First-principles data

## gas-phase reaction TiCp(NMe2)3 + H2 → TiCpH(NMe2)2 + HNMe2
transition-state theory on r²SCAN-D4//PBE0-D3(BJ) results
remark: not checked against measurements
log10 of the rate per molecule in s⁻¹ under 100 Pa of the co-reactant (200 °C): -9.5
log10 of the rate per molecule in s⁻¹ under 100 Pa of the co-reactant (300 °C): -7.3
log10 of the rate per molecule in s⁻¹ under 100 Pa of the co-reactant (400 °C): -5.7

## the gas-phase reaction Hf(OtBu)4 + H2O → Hf(OH)(OtBu)3 + tBuOH
transition-state theory on ωB97M-V//PBE0-D3(BJ) results
remark: not checked against measurements; the saddle lies below the separated products; the reactants first form a complex; the barrier from the reactants' complex may be much higher
log10 of the rate per molecule in s⁻¹ under 100 Pa of the co-reactant (200 °C): 0.9
log10 of the rate per molecule in s⁻¹ under 100 Pa of the co-reactant (300 °C): 0.7
log10 of the rate per molecule in s⁻¹ under 100 Pa of the co-reactant (400 °C): 0.6

## gas-phase reaction GaEt3 + H2O → GaEt2(OH) + C2H6
transition-state theory on CCSD(T)//PBE0-D3(BJ) results
remark: not checked against measurements; the barrier from the reactants' complex may be much higher
log10 of the rate per molecule in s⁻¹ under 100 Pa of the co-reactant (200 °C): -3.1
log10 of the rate per molecule in s⁻¹ under 100 Pa of the co-reactant (300 °C): -2.1
log10 of the rate per molecule in s⁻¹ under 100 Pa of the co-reactant (400 °C): -1.4

## the gas-phase reaction InMe2(OiPr) + NH3 → InMe(NH2)(OiPr) + CH4
transition-state theory on CCSD(T)//PBE0-D3(BJ) results
remark: not checked against measurements; the barrier from the reactants' complex may be much higher
log10 of the rate per molecule in s⁻¹ under 100 Pa of the co-reactant (200 °C): -8.3
log10 of the rate per molecule in s⁻¹ under 100 Pa of the co-reactant (300 °C): -6.5
log10 of the rate per molecule in s⁻¹ under 100 Pa of the co-reactant (400 °C): -5.2

## gas-phase reaction WO2Br2 + NH3 → WO2Br(NH2) + HBr
transition-state theory on ωB97M(2)//PBE0-D3(BJ) results
remark: not checked against measurements; the barrier from the reactants' complex may be much higher
log10 of the rate per molecule in s⁻¹ under 100 Pa of the co-reactant (200 °C): -5.4
log10 of the rate per molecule in s⁻¹ under 100 Pa of the co-reactant (300 °C): -4.0
log10 of the rate per molecule in s⁻¹ under 100 Pa of the co-reactant (400 °C): -3.0

## the gas-phase reaction WMe6 + NH3 → WMe5(NH2) + CH4
transition-state theory on PBE0-D3(BJ) results
remark: not checked against measurements; the barrier from the reactants' complex may be much higher
log10 of the rate per molecule in s⁻¹ under 100 Pa of the co-reactant (200 °C): -5.3
log10 of the rate per molecule in s⁻¹ under 100 Pa of the co-reactant (300 °C): -4.0
log10 of the rate per molecule in s⁻¹ under 100 Pa of the co-reactant (400 °C): -3.1

## the gas-phase reaction NiI2 + SiH4 → NiHI + SiH3I
transition-state theory on r²SCAN-D4//PBE0-D3(BJ) results
remark: not checked against measurements; the saddle lies below the separated products; oxidative addition wasn't searched
log10 of the rate per molecule in s⁻¹ under 100 Pa of the co-reactant (200 °C): -2.9
log10 of the rate per molecule in s⁻¹ under 100 Pa of the co-reactant (300 °C): -1.4
log10 of the rate per molecule in s⁻¹ under 100 Pa of the co-reactant (400 °C): -0.5

## gas-phase reaction SbH3 + HF → SbH2F + H2
transition-state theory on r²SCAN-D4//PBE0-D3(BJ) results
remark: not checked against measurements; the barrier from the reactants' complex may be much higher
log10 of the rate per molecule in s⁻¹ under 100 Pa of the co-reactant (200 °C): -9.9
log10 of the rate per molecule in s⁻¹ under 100 Pa of the co-reactant (300 °C): -7.5
log10 of the rate per molecule in s⁻¹ under 100 Pa of the co-reactant (400 °C): -5.7

## gas-phase reaction Cu(dmap)2 + HF → CuF(dmap) + Hdmap, dmap: 1-dimethylamino-2-propoxo
transition-state theory on ωB97M-V//PBE0-D3(BJ) results
remark: not checked against measurements; the saddle lies below the separated products; the reactants first form a complex; the barrier from the reactants' complex may be much higher
log10 of the rate per molecule in s⁻¹ under 100 Pa of the co-reactant (200 °C): 5.4
log10 of the rate per molecule in s⁻¹ under 100 Pa of the co-reactant (300 °C): 6.3
log10 of the rate per molecule in s⁻¹ under 100 Pa of the co-reactant (400 °C): 6.8

## the gas-phase reaction SiMe2(OMe)2 + H2O → SiMe2(OH)(OMe) + MeOH
transition-state theory on PBE0-D3(BJ) results
remark: not checked against measurements; the barrier from the reactants' complex may be much higher
log10 of the rate per molecule in s⁻¹ under 100 Pa of the co-reactant (200 °C): -9.7
log10 of the rate per molecule in s⁻¹ under 100 Pa of the co-reactant (300 °C): -7.7
log10 of the rate per molecule in s⁻¹ under 100 Pa of the co-reactant (400 °C): -6.2

## gas-phase reaction RuCpEt(CO)2 + SiH4 → RuCpH(CO)2 + SiH3Et
transition-state theory on r²SCAN-D4//ωB97M-V results
remark: not checked against measurements; the program warned about an electronic state; oxidative addition wasn't searched
log10 of the rate per molecule in s⁻¹ under 100 Pa of the co-reactant (200 °C): -30.1
log10 of the rate per molecule in s⁻¹ under 100 Pa of the co-reactant (300 °C): -24.4
log10 of the rate per molecule in s⁻¹ under 100 Pa of the co-reactant (400 °C): -20.4

## gas-phase reaction ZrCp(NMe2)3 + NH3 → ZrCp(NH2)(NMe2)2 + HNMe2
transition-state theory on r²SCAN-D4//PBE0-D3(BJ) results
remark: not checked against measurements; the barrier from the reactants' complex may be much higher
log10 of the rate per molecule in s⁻¹ under 100 Pa of the co-reactant (200 °C): -0.9
log10 of the rate per molecule in s⁻¹ under 100 Pa of the co-reactant (300 °C): -0.4
log10 of the rate per molecule in s⁻¹ under 100 Pa of the co-reactant (400 °C): 0.0

## gas-phase reaction AlBr3 + HF → AlFBr2 + HBr
transition-state theory on CCSD(T)//PBE0-D3(BJ) results
remark: not checked against measurements; the saddle lies below the separated products; the reactants first form a complex; the barrier from the reactants' complex may be much higher
log10 of the rate per molecule in s⁻¹ under 100 Pa of the co-reactant (200 °C): 6.3
log10 of the rate per molecule in s⁻¹ under 100 Pa of the co-reactant (300 °C): 5.8
log10 of the rate per molecule in s⁻¹ under 100 Pa of the co-reactant (400 °C): 5.4

## gas-phase reaction ZnCl2 + H2S → ZnCl(SH) + HCl
transition-state theory on ωB97M-V//PBE0-D3(BJ) results
remark: not checked against measurements; the barrier from the reactants' complex may be much higher
log10 of the rate per molecule in s⁻¹ under 100 Pa of the co-reactant (200 °C): -0.4
log10 of the rate per molecule in s⁻¹ under 100 Pa of the co-reactant (300 °C): 0.4
log10 of the rate per molecule in s⁻¹ under 100 Pa of the co-reactant (400 °C): 0.9

## gas-phase reaction AuMe3(PMe3) + NH3 → AuMe2(NH2)(PMe3) + CH4
transition-state theory on r²SCAN-D4//PBE0-D3(BJ) results
remark: not checked against measurements; the barrier from the reactants' complex may be much higher
log10 of the rate per molecule in s⁻¹ under 100 Pa of the co-reactant (200 °C): -15.6
log10 of the rate per molecule in s⁻¹ under 100 Pa of the co-reactant (300 °C): -12.4
log10 of the rate per molecule in s⁻¹ under 100 Pa of the co-reactant (400 °C): -10.1

## gas-phase reaction In(OEt)3 + H2O → In(OH)(OEt)2 + EtOH
transition-state theory on ωB97M-V//PBE0-D3(BJ) results
remark: not checked against measurements; the saddle lies below the separated products; the reactants first form a complex; the barrier from the reactants' complex may be much higher
log10 of the rate per molecule in s⁻¹ under 100 Pa of the co-reactant (300 °C): 6.7
log10 of the rate per molecule in s⁻¹ under 100 Pa of the co-reactant (400 °C): 6.1